{"formula": "monoclinic Zr6ON5", "sg": "C2/m", "case": "neutral N vacancy (VN), nitrogen-rich environment", "xc": "DFT-r2SCAN", "defect formation energy [eV]": 3.46}
{"formula": "tetragonal BaS3 (barium trisulfide)", "sg": "P-421m", "case": "(1 0 1) facet", "xc": "DD-RSH-CAM, as a correction to r2SCAN", "remark": "about 1.3 eV more on a face of like energy", "DD-RSH-CAM electron affinity [eV]": 2.36, "DD-RSH-CAM ionization energy (IE) of the lowest-energy facet [eV]": 5.34}
{"formula": "triclinic ScCd8Al7Sb8Te8(2 -1 5) surface", "sg": "P1", "xc": "DFT-r2SCAN", "surface energy σ [J m-2]": 0.42}
{"formula": "rhombohedral Rb4MgCl6", "sg": "R-3c", "xc": "r2SCAN+rVV10", "ΔEf [eV atom⁻¹]": -2.30}